cubic Ti9Ru15Ge8 (F-43m)
functional: DFT (r2SCAN)
shear modulus: 118 GPa
Young's modulus: 303 GPa